Compound  Space group  Case  Theory  Result  lab value
rhombohedral Pt3 S4 Se1 Te1  R3, #146  ultrathin sheet, thickness 1 layer  rVV10  heat of formation -0.28 eV per atom  -
sellaite (magnesium fluoride)  -  -  mBJ  calculated widest band gap in the vicinity of the Fermi level 10.81 eV; calculated energy separation between the highest filled and lowest empty states 10.81 eV  band gap = 12.0 eV